Computed values

formula; method; remark; thermochemical threshold energy at 0 K [eV]
gas-phase dissociative electron attachment e⁻ + PH(NHMe)2 → P(NHMe)2⁻ + H; PBE0-D3(BJ)//ωB97X-D3(BJ); not checked against measurements; 2.73
dissociative ionization of gaseous IrI4 into IrI3 + I⁺ + 2 e⁻ by electron impact; r2SCAN-D4//ωB97X-D3(BJ); "not checked against measurements; includes a large, rough spin-orbit shift; a ground state's spin is unsure"; 12.59
the gas-phase dissociative ionization e⁻ + IrF2Cl2 → IrF2Cl + Cl⁺ + 2 e⁻; PBE0-D3(BJ)//ωB97X-D3(BJ); not checked against measurements; 15.64
gas-phase dissociative ionization e⁻ + Ir(EtCp) → Ir + EtCp⁺ + 2 e⁻; ωB97M-V//ωB97X-D3(BJ); "not checked against measurements; includes a large, rough spin-orbit shift; a ground state's spin is unsure"; 10.83